Computed values

| Compound | Case | Functional | Remark | Result |
|---|---|---|---|---|
| hydrogen-passivated Si(100)-2×1 surface with a single H on every dimer atom | surface Si atom (bonded to H and 2 Si, and to In of the adsorbate; 0.1 Å above the adsorbate-free surface's top heavy atom) beside reacted InCl3 (inserted into a surface Si-Si bond), surface coverage 0.85 nm⁻² | r²SCAN ΔSCF on r²SCAN+rVV10 geometries | its lab check passed, but had no case like this; other products may be lower | Si 2p3/2 core ionization energy (relative to the vacuum level of the surface with no adsorbate, calibrated using one experimental peak) 104.03 eV; Si 2p3/2 binding energy shift relative to the substrate peak 0.18 eV; initial-state term of ΔE_B(Si 2p3/2) relative to the substrate line -0.04 eV; final-state contribution to the Si 2p3/2 core-level shift relative to the substrate peak 0.22 eV |
| dried amorphous SiO2 substrate with exposed, strained silicon sites and 1.4 × 10¹⁴ free OH groups per cm² | surface Si atom (bonded to 4 O, and to N of the adsorbate; 1.4 Å below the adsorbate-free surface's top heavy atom) beside intact adsorbed Hf(NEtMe)4, surface coverage 0.69 nm⁻² | PBEsol ΔSCF on r²SCAN+rVV10 geometries | its lab check passed, but had no case like this; one small patch, and a learned potential made the glass; the surface is metastable, as it has a lower form; at best metastable, as a reacted form is lower | Si 2p3/2 core ionization energy (relative to the vacuum level of the surface with no adsorbate, calibrated using one experimental peak) 108.62 eV; Si 2p3/2 binding energy shift relative to the substrate peak 0.05 eV |
| NH2- and NH-covered beta-phase Si3N4(0001) (6.0 and 6.0 per nm², respectively) | Si atom (in ClHSi; bonded to H and Cl, and to N of the surface) of the adsorbed product of the step N-SiH2Cl* + H → N-SiHCl* + H2 (earlier: SiH2Cl2 binds at N-H and loses Cl as HCl), surface coverage 0.67 nm⁻² | r²SCAN ΔSCF on r²SCAN+rVV10 geometries | its lab check passed, but had no case like this; the product may have lower forms; less sure, as electrons probably drifted into a level that the hole pulls down | Si 2p3/2 core ionization energy (relative to the vacuum level of the surface with no adsorbate, calibrated using one experimental peak) 105.46 eV; Si 2p3/2 binding energy shift relative to the substrate peak 0.79 eV; final-state contribution to the Si 2p3/2 core-level shift relative to the substrate peak -0.02 eV |
| clean (010) face of orthorhombic NiSi (Pnma, shortest axis b) | surface Si atom (bonded to 4 Ni and Si, and to Cl of the adsorbate; 0.1 Å above the adsorbate-free surface's top heavy atom) beside intact adsorbed MoOCl4, surface coverage 0.89 nm⁻² | r²SCAN ΔSCF on r²SCAN+rVV10 geometries | its lab check passed, but had no case like this; the thin slab distorts; the surface is metastable, as it has a lower form; at best metastable, as a reacted form is lower | Si 2p3/2 binding energy (referenced to the Fermi level, calibrated to one measured line) 99.85 eV; Si 2p3/2 binding energy shift relative to the substrate peak 0.29 eV; initial-state term of ΔE_B(Si 2p3/2) relative to the substrate line 0.21 eV; final-state contribution to the Si 2p3/2 core-level shift relative to the substrate peak 0.08 eV |
| clean CoSi2(111) surface with Si–Co–Si trilayer termination | surface Si atom (bonded to 3 Co and 2 Si, and to N of the adsorbate; 0.1 Å above the adsorbate-free surface's top heavy atom; one of 2 alike) beside intact adsorbed SiH2(NEt2)2, surface coverage 0.91 nm⁻² | RPBE ΔSCF on r²SCAN+rVV10 geometries | its lab check passed, but had no case like this; partly dissociated, with a bond stretched by over 18%; at best metastable, as a reacted form is lower | Si 2p3/2 binding energy (referenced to the Fermi level, calibrated to one measured line) 99.56 eV; Si 2p3/2 binding energy shift relative to the substrate peak 0.07 eV |